First-principles data

Formula, Case, Method, Cu-O distance (bond that the reaction breaks) [Å], Cu-O Mayer bond order (bond that the reaction breaks), Si-I distance (bond that the reaction breaks) [Å], Si-I Mayer bond order (bond that the reaction breaks), Cu-I distance (bond that the reaction forms) [Å], Cu-I Mayer bond order (bond that the reaction forms)
an intermediate of the gas-phase ligand exchange Cu(dmap)2 + SiH2I2 → Cu(dmap)I + SiH2IOCH(CH2N(CH3)2)(CH3), "doublet, with both the old and the new bonds; dmap: 1-dimethylamino-2-propoxide", ωB97X-D3(BJ), 2.04, 0.75, 2.50, 0.96, 2.82, 0.35